Simulation summary

With hybrid DFT (HSE06), we obtain for O vacancy migration in θ-Al2O3 (doubly positive) (remark: not checked against measurements) a migration barrier for the second-shortest hop (2.57 Å) of 1.77 eV.
Calculations on migration of the Li interstitial in ordered zincblende Si0.5Ge0.5 (F-43m, No. 216) (singly positive) with DFT (r2SCAN) yield a migration energy (Em) for three-dimensional transport of 0.58 eV.
Calculations on migration of the Li interstitial in monoclinic HfO2 (P21/c, No. 14) (singly positive) with DFT (r2SCAN) yield a migration energy for two-dimensional diffusion in the (1 0 0) plane of 1.21 eV and an upper bound for the barrier height of long-range 3-D migration of 2.63 eV.
Calculations on migration of the Zn interstitial in rutile GeO2 (P42/mnm, No. 136) (doubly positive) with DFT (r2SCAN) yield an Em along [0 0 1] of 0.06 eV and an upper bound for the barrier height of long-range 3-D migration of 2.20 eV.
Calculations on migration of the N interstitial in zircon-type HfSiO4 (triply negative) with RPA+ on HSE06's orbitals (remark: this method missed its lab check) yield an Em along [0 1 0] of 1.59 eV.
Calculations on migration of the S interstitial in zincblende BN (doubly positive, unpaired electrons: 2) with DFT (r2SCAN) (remark: If the spin changes on the way, to 0 unpaired electrons, the barrier in r2SCAN could be as low as 4.10 eV; If the spin changes on the way, to 0 unpaired electrons, the barrier in HSE06 could be as low as 4.08 eV; this method missed its lab check) yield a migration energy barrier for 3D percolation of 4.83 eV.
With hybrid DFT (HSE06), we obtain for migration of the Sb interstitial in rhombohedral LiTaO3 (R3c, No. 161) (triply positive) a migration energy for two-dimensional diffusion in the (0 0 1) plane of 4.39 eV.
Calculations on migration of the S interstitial in zincblende GaP (net charge 0) with RPA+ on r2SCAN's orbitals yield a migration energy barrier for 3D percolation of 0.95 eV.
Calculations on migration of the W_Ni–V_Ni pair in fcc Ni (Fm-3m, No. 225) with DFT (r2SCAN) yield a migration energy (Em) for three-dimensional transport of 1.41 eV, a highest saddle-point energy for solute jumps of 1.41 eV, a diffusion activation energy of 2.85 eV, a formation energy ΔEf per vacancy of 1.52 eV and a solute-vacancy binding energy (positive when binding is favorable) of 0.07 eV. In the lab, Ni (Fm-3m) shows an activation energy of diffusion of 76.8 kcal/mol (for W, 1 at% W).
With r2SCAN on a learned potential's paths, we obtain for Si vacancy migration in CrB-type YSi (path: the easiest) a diffusion energy barrier of 0.95 eV.
Calculations on Zn vacancy migration in BiZn2O2(PO4) (Pnma, No. 62) (ion charge: 2, path: the easiest) with HSE06 on a learned potential's paths yield a diffusion energy barrier of 1.13 eV.
With hybrid DFT (HSE06), we obtain for migration of the Hf interstitial in wurtzite ZnO (net charge +4) (remark: this method missed its lab check) a barrier height for (0 0 1) in-plane migration of 1.94 eV.
With hybrid DFT (HSE06), we obtain for H migration by the interstitial mechanism in La2O3 (P-3m1) (hexagonal, charge -1) a migration energy for two-dimensional diffusion in the (0 0 1) plane of 1.16 eV.
Calculations on migration of the Ni interstitial in anatase TiO2 (I41/amd, No. 141) (doubly positive, unpaired electrons: 2) with hybrid DFT (HSE06) yield a migration energy (Em) for three-dimensional transport of 0.67 eV.
Calculations on migration of the Zn interstitial in ordered ferroelectric Hf0.5Zr0.5O2 (doubly positive) with DFT (r2SCAN) (remark: this method missed its lab check) yield an Em along [1 0 0] of 1.59 eV.
With hybrid DFT (HSE06), we obtain for Mg migration by the interstitial mechanism in SnO2 (rutile, charge +2) (remark: this method missed its lab check) an Em along [0 0 1] of 0.28 eV.
With DFT (r2SCAN), we obtain for migration of the Hf interstitial in wurtzite GaN (P63mc, No. 186) (doubly positive) (remark: In r2SCAN a form with the displaced host atom further from the guest, or the host further rearranged, lies up to 0.1 eV below the lowest compact form) a migration energy for two-dimensional diffusion in the (0 0 1) plane of 1.91 eV and an upper bound for the barrier height of long-range 3-D migration of 2.07 eV.
With DFT (r2SCAN), we obtain for migration of the Si interstitial in wurtzite BeO (P63mc, No. 186) (net charge +4) (remark: In r2SCAN another form that isn't compact lies up to 0.5 eV below the one that the barrier counts from) a migration energy for two-dimensional diffusion in the (0 0 1) plane of 2.56 eV and an upper bound for the barrier height of long-range 3-D migration of 2.73 eV.
Calculations on migration of the Mg interstitial in Mg2C3 (C2/m, No. 12) (ion charge: 2, path: the easiest) with r2SCAN on a learned potential's paths yield a diffusion energy barrier of 0.44 eV.
Calculations on Ba vacancy migration in ordered BaHf0.25Ti0.75O3 (I4mm, No. 107) (ion charge: 2, path: the easiest) with r2SCAN on a learned potential's paths yield a diffusion energy barrier of 4.67 eV.
With r2SCAN on a learned potential's paths, we obtain for Zn vacancy migration in ZnCrN2 (Pna21, No. 33) (path: the easiest) a diffusion energy barrier of 0.96 eV.
Calculations on Zn vacancy migration in alpha-Zn2V2O7 (C2/c, No. 15) (ion charge: 2, path: the easiest) with r2SCAN on a learned potential's paths yield a diffusion energy barrier of 0.92 eV.
With RPA+ on HSE06's orbitals, we obtain for O migration by the vacancy mechanism in BaO (rock-salt, charge +2) (remark: not checked against measurements) a migration energy for a nearest-neighbour jump of 3.92 Å of 1.10 eV.
With hybrid DFT (HSE06), we obtain for Sb migration by the interstitial mechanism in CdTe (zinc-blende, charge +1) (remark: The search reached its limit of time before it had tried every likely hop, so a lower path is likelier than usual; this method missed its lab check) a migration energy barrier for 3D percolation of 0.56 eV.